1. RuO4 adsorbed on bare Ge(100), with buckled dimers (p(2×2)), coverage 0.78 per nm², intact: r2SCAN+rVV10 shortest bond from adsorbate O to surface Ge 1.82 Å, largest change in Ru-O bond length on adsorption 0.224 Å